First-principles data

* monoclinic Lu<sub>3</sub>AlO<sub>6</sub> (Cm): PBE electron effective mass m* 0.40 m₀
* AgAlSeTe (Cc): PBE electron effective mass m* 0.11 m₀
* orthorhombic CdZnSiO<sub>4</sub> (Imma): PBE+D3(BJ) electron effective mass m* 0.28 m₀
* rhombohedral InSc<sub>3</sub>O<sub>6</sub> (R3): r2SCAN electron effective mass m* 0.61 m₀